Computed values

With r2SCAN with HSE06 band edges, we obtain for Ag3Pt on amorphous SiO2 (remark: a learned potential made the glass; doubtful) a φBp of 5.25 eV.